Computed values

crystal & space group & case & functional & remark & result \\
\hline
ZnSn$_{3}$ & I4/mmm & - & PBEsol & - & unscreened plasma energy averaged over polarisation directions 10.07 eV; Drude plasma frequency for light polarized in the basal plane 10.16 eV; Drude plasma frequency for light polarized along c 9.889 eV; direction-averaged ρλ 6.876 10⁻¹⁶ Ω m²; resistivity–mean free path product in the basal plane 6.768 10⁻¹⁶ Ω m²; bulk resistivity × MFP, c direction 7.103 10⁻¹⁶ Ω m² \\
ordered In$_{0.5}$Ga$_{0.5}$Te & P4/mmm & 1.5 GPa & PBEsol & - & unscreened plasma energy averaged over polarisation directions 6.265 eV; Drude plasma frequency for light polarized in the basal plane 6.200 eV; Drude plasma frequency for light polarized along c 6.393 eV; direction-averaged ρλ 12.74 10⁻¹⁶ Ω m²; resistivity–mean free path product in the basal plane 12.96 10⁻¹⁶ Ω m²; bulk resistivity × MFP, c direction 12.32 10⁻¹⁶ Ω m² \\
La$_{3}$Te$_{2}$S & P-3m1 & 2 GPa & PBEsol & doubtful: two programs disagree under PBEsol & unscreened plasma energy averaged over polarisation directions 3.880 eV; Drude plasma frequency for light polarized along c 4.085 eV \\
LaTaSi & P4/nmm & - & r2SCAN & - & unscreened plasma energy averaged over polarisation directions 3.032 eV; Drude plasma frequency for light polarized in the basal plane 3.309 eV; Drude plasma frequency for light polarized along c 2.380 eV; direction-averaged ρλ 21.71 10⁻¹⁶ Ω m²; resistivity–mean free path product in the basal plane 18.58 10⁻¹⁶ Ω m²; bulk resistivity × MFP, c direction 32.74 10⁻¹⁶ Ω m² \\